Computed values

PBEsol on HSE06 geometries gives an O(P)-H(i) pair in zinc-blende gallium(III) phosphide (space group F-43m) (charge +1, spin 1/2, about Cs symmetry, nucleus: P with 4 Ga at 2.35 to 2.36 Å, 5.82 Å from the atom with the most spin, mean of 2 alike) (remark: this charge is never the stable one; the isotropic part lacks core polarization; in a test radical the isotropic part was over 25% off the all-electron value) an isotropic component of the phosphorus-31 hyperfine tensor of 36.5 MHz and a b(³¹P) (A∥ = a + 2b) of 5.99 MHz.